## Ga diffusion along the coincidence interface of Cu(111) with N-terminated WC-type TaN(0001), matched at 4:3 surface cells, rotated by 30°, TaN strained by -0.6% and -0.6%
DFT-PBEsol results
remark: the same calculation in r2SCAN missed its lab check; an idealized interface
relative energy of substitutional Ga, referenced to the most stable Ga state there: 0.00 eV
energy of the Ga_Cu–V_Cu pair relative to the most stable Ga state there: 0.35 eV